Computed values

HSE06@PBE predicts that AlGa₂Sb₃ [#119] has a computed electronic band gap of 1.03 eV.
HSEsol predicts that YAl₃N₄ [#221] (constrained to the ScAl₃N₄ lattice) has a computed electronic band gap of 2.88 eV.